Calculated properties

zincblende MgSe in F$\bar{4}$3m, +3.6% shear strain between [001] and [110]
functional: PBEsol on HSE06 bands + spin-orbit coupling
electron mobility at 300 K (mean over directions): 316.0 cm²/(V s)
hole mobility at 300 K (mean over directions): 25.46 cm²/(V s)

3C-SiC in F$\bar{4}$3m
functional: PBEsol on HSE06 bands + spin-orbit coupling
electron mobility at 300 K (mean over directions): 2164 cm²/(V s)
hole mobility at 300 K (mean over directions): 174.3 cm²/(V s)
experimental value: electron mobility = 0.1 m²/(V s) (β, 300 K, intrinsic), hole mobility = 40 cm²/(V s) (3C, 298 K)